Calculated properties

When Na6BiTeF (Cmcm) is calculated with r2SCAN meta-GGA, the calculated band gap is 1.2 eV.